Calculated properties

In2AlGaP2As2 in Fmm2; DFT (PBEsol); average electron effective mass: 0.07 m_0
tetragonal ordered AlP$_{0.5}$As$_{0.5}$ in P-4m2; MACE-MPA-0+D3(BJ) (machine-learned potential); ΔE$_{f}$: -0.50 eV/atom
tetragonal CaNa$_{4}$Te$_{2}$Cl$_{2}$ in I4/mmm; SevenNet-l3i5 (machine-learned potential); ΔE$_{f}$: -1.39 eV/atom
orthorhombic V$_{2}$NbNaO$_{8}$ in Pmmn; PBE+U; maximum atom-resolved spin moment: 0.000 μB
pyrochlore Ta$_{2}$Cd$_{2}$O$_{7}$; DFT (PBE); ΔE$_{f}$: -2.24 eV/atom
Pt3In5Al in P3m1, -0.5% uniaxial strain along [0001]; DFT (PBEsol); atomic volume: 20.8 Å³ per atom
tetragonal CO$_{2}$ in P4$_{2}$/mnm; DFT (LDA); calculated direct band gap: 1.170 eV
monoclinic AlIn$_{2}$As$_{3}$ in Cc, -2% biaxial strain in the (010) plane; PET-OMAD-S (machine-learned potential); atomic volume: 25.7 Å³ per atom
trigonal NbZrN$_{2}$ in P-3m1; DFT (PBE); calculated E$_{gap}$: 0.00 eV
monoclinic In$_{4}$N$_{3}$Cl$_{3}$ in Cm; DFT (PBEsol); minimum first-shell distance around Cl: 2.423 Å; first-shell Cl bond distance (max.): 2.813 Å
orthorhombic SnZrCa$_{2}$O$_{6}$ in Pmm2; rigid-ion Morse (force field); arithmetic mean of the Voigt and Reuss shear moduli: 75.27 GPa; polycrystalline Young's modulus (Hill): 193.4 GPa; ν (Hill average): 0.285; longitudinal sound velocity v$_{l}$ (polycrystalline): 7.297 km s⁻¹; polycrystalline transverse sound velocity: 4.003 km s⁻¹; θ$_{D}$ from the mean sound velocity: 556.0 K
Mg2STe in P3m1, +1% biaxial strain in the (11-20) plane; DFT (PBEsol); a-axis length: 4.299 Å; c-axis lattice parameter: 7.005 Å; crystallographic density D$_{x}$: 3.116 g/cc; average distance from each atom to its closest neighbor: 2.540 Å; minimum first-shell distance around Te: 2.720 Å; first-shell Te bond distance (max.): 2.807 Å
trigonal Cd$_{2}$SrAs$_{2}$ in P-3m1, -2.4% biaxial strain in the (0001) plane; PET-MAD-S 1.6 (machine-learned potential); lowest zone-centre optic mode frequency (negative when imaginary): 64.93 cm-1
monoclinic AlB$_{2}$N$_{2}$P in Cm, +0.5% biaxial strain in the (001) plane; r2SCAN+D3(BJ); a-axis length: 13.02 Å; unit cell dimension b: 2.963 Å; c-axis lattice parameter: 8.713 Å; crystallographic density D$_{x}$: 2.629 g/cc; average distance from each atom to its closest neighbor: 1.620 Å; minimum first-shell distance around P: 1.810 Å
tetragonal NiCo$_{2}$Ag in P4mm; DFT (PBE); magnetic moment per atom: 0.96 Bohr magnetons per atom
rhombohedral BiNaS$_{2}$ in R-3m, +0.8% biaxial strain in the (0001) plane; r2SCAN+D3(BJ); atomic volume: 23.6 Å³ per atom
Ba3TaRu2O9 in P4/mmm; DFT (r2SCAN) (remark: not the ground state); atomic volume: 13.3 Å³ per atom
tetragonal Ni$_{6}$SbS$_{2}$ in I4mm; DFT (PBE); atomic volume: 13.4 Å³ per atom
rhombohedral ordered PbS$_{0.2}$Se$_{0.8}$ in R3m; PET-OMat-S (machine-learned potential) (remark: doubtful: it relaxed to a cell whose proportions differ from the given one's by over 8%); ΔE$_{f}$: -0.42 eV/atom
tetragonal Al$_{4}$Ni$_{15}$Ti in P4/mmm; DFT (PBEsol); atomic volume: 10.9 Å³ per atom
monoclinic MoTiSnSe$_{6}$ in Cm, on the lattice of SnTiMoS6; rev-vdW-DF2; calculated E$_{gap}$: 0.00 eV
rhombohedral MoZrC$_{2}$ in R-3m, -3.6% uniaxial strain along [0001]; LAK; DOS within ~0.2 eV of E$_{F}$: 0.325 states/eV per atom; mean carrier speed at the Fermi energy: 5.114 10⁵ m/s
Ba2Au3Sc3O8 in R32; DFT (PBE); crystallographic density D$_{x}$: 7.193 g/cc; average distance from each atom to its closest neighbor: 2.104 Å; a-axis length: 8.954 Å; c-axis lattice parameter: 11.25 Å; average distance from the Sc site to its 4 nearest neighbors: 2.142 Å
hexagonal LiRbO in P6$_{3}$/mmc; MACE-MPA-0 (machine-learned potential) (remark: without LO-TO splitting); highest phonon wavenumber at q = 0 (without LO–TO splitting): 458 cm-1
Zr2MoRu3Si3 in Amm2, +2% uniaxial strain along [100], other dimensions held; DFT (r2SCAN); DOS within ~0.2 eV of E$_{F}$: 0.553 states/eV per atom; E(ε) − E(0): 4.924 meV/atom; axial stress under uniaxial loading (tensile positive): 5.223 GPa
tetragonal ZnSn$_{2}$CuO$_{4}$ in P4mm, at 1 GPa; PBE+D3(BJ); DOS within ~0.2 eV of E$_{F}$: 0.229 states/eV per atom
rhombohedral Zr$_{3}$N$_{2}$ in R-3c; r2SCAN+rVV10; calculated E$_{gap}$: 0.00 eV
tetragonal AlGa$_{2}$P$_{3}$ in I-4m2; SevenNet-l3i5 (machine-learned potential); atomic volume: 20.8 Å³ per atom
hexagonal ReScC$_{2}$ in P6$_{3}$/mmc; DFT (PBE) (remark: doubtful: it includes the strain energy of another functional's geometry); ΔE$_{f}$: -0.41 eV/atom
V3NiSi4 in R3; PET-OMat-S (machine-learned potential); bulk modulus K: 168 GPa
monoclinic SnSi$_{2}$CGe$_{2}$ in Cm; DFT (LDA); DOS within ~0.2 eV of E$_{F}$: 0.159 states/eV per atom
CsRbAgSbCl6 in F-43m; DFT (r2SCAN); atomic volume: 30.2 Å³ per atom